Computed values

- InAlMgS2Te2 (C2, no. 5): DFT-LDA computed bandgap energy 1.29 eV
- Sn3TlY12 (P4/mmm, no. 123): r2SCAN-L electronic density of states near the Fermi level (within about 0.4 eV) 1.350 states/eV per atom
- Zr2VCu3 (P4/mmm): DFT (PBEsol) formation energy 0.03 eV/atom
- CoTi2Sb (P21/m, no. 11): DFT (PBEsol) computed bandgap energy 0.00 eV
- ordered PbSn0.5Si1.5C3 (P1, no. 1): DFT (PBEsol) formation energy 0.81 eV/atom
- HgAuCsS2 (Cmme, no. 67): r2SCAN meta-GGA lattice constant a 6.830 Å, b 13.72 Å, c lattice constant 6.308 Å, mass per unit volume 6.681 g/cc, ⟨d_NN⟩ 2.632 Å
- Ni3Sb (I4/mmm, no. 139): DFT (PBEsol) formation energy -0.16 eV/atom; vs experiment: Ni3Sb (δ, Pmmn): formation enthalpy = -75.3 kJ/mol
- Sn3Se4Te2 (Cm), at 4.5 GPa: rev-vdW-DF2 lattice constant a 12.94 Å, b 3.933 Å, c lattice constant 8.956 Å, mass per unit volume 6.816 g/cc, ⟨d_NN⟩ 2.794 Å, mean distance between the tin site and the 6 closest atoms 2.831 Å
- NiPt4Fe5 (P4/mmm, no. 123), -0.75% [001] uniaxial strain: DFT (PBEsol) electronic density of states near the Fermi level (within about 0.2 eV) 0.706 states/eV per atom, DOS spin polarization near E_F -41.31 %, maximum site-projected spin moment 2.874 μB, uniaxial tensile stress (negative in compression) -1.739 GPa
- ZrRe3S5Te3 (P3m1): r2SCAN+D3(BJ) volume 21.3 Å^3/atom
- C13H6Se12 (P-1, no. 2), with the lattice vectors of C13H6S12: HSE06+D3(BJ) (remark: doubtful) computed bandgap energy 0.51 eV
- ZnAg2Ba2O2S2 (I4/mmm, no. 139): DFT (PBEsol) formation energy -1.46 eV/atom